gallium monoarsenide (GaAs) (space group F-43m), substitutional N on the As site at the As-core 30° Shockley partial, Burgers vector 1/6⟨112⟩, line along ⟨110⟩, glide plane (111), core structure: glide set, with its core atoms paired along the line, one defect per 16.0 Å of line; r²SCAN; distance between N and its closest neighboring atom at the core, charge -2: 1.89 angstrom; Loewdin partial charge of the nitrogen atom at the dislocation core, for overall defect charge -2: -0.81 e; core-centre distance of the minimum-energy site, charge -2: 1.1 angstrom; ΔV/V (Voronoi) of its most favorable site in the clean core (q = -2): 5.3 %
C (space group Fd-3m), N on C's site at the 90° Shockley partial, Burgers vector 1/6⟨112⟩, line along ⟨110⟩, glide plane (111), core structure: glide set, with the double-period reconstruction, one defect per 10.1 Å of line; r²SCAN; distance between N and its closest neighboring atom at the core, charge 0: 1.46 angstrom; Loewdin partial charge of the nitrogen atom at the dislocation core, for overall defect charge 0: -0.23 e; Hirshfeld moment on the N atom at the dislocation core (q = 0): 0.08 μB; core-centre distance of the minimum-energy site, charge 0: 2.1 angstrom; ΔV/V (Voronoi) of its most favorable site in the clean core (q = 0): 6.4 %